DFT results

- Ge<sub>5</sub>C<sub>7</sub> (space group P3m1): rVV10 unit cell dimension a 2.980 Å, lattice parameter c 18.61 Å, mass per unit volume 5.188 g/cm3, average nearest-neighbour interatomic distance 1.825 Å, distance from carbon to the closest atom in its first coordination shell 1.492 Å, longest C–X distance (X = first-shell neighbor) 1.934 Å
- CoFeB (space group Ima2): MACE-MPA-0 (machine-learned potential) average volume per atom 9 Å^3/atom
- Zn3SeTe2 (space group I-4m2): r2SCAN+rVV10+SOC elastic tensor component C<sub>33</sub> 77.02 GPa, elastic tensor component C<sub>44</sub> 35.28 GPa, Poisson's ratio (Voigt–Reuss–Hill average) 0.299, polycrystalline longitudinal elastic wave velocity v<sub>l</sub> 4.037 km s⁻¹, transverse elastic wave velocity in the polycrystal 2.161 km s⁻¹, elastic-constant Debye temperature T<sub>D</sub> 242.0 K
- TaW (space group P2/m), ε_[100] = +0.5%, uniaxial: PET-MAD-S 1.6 (machine-learned potential) average volume per atom 17 Å^3/atom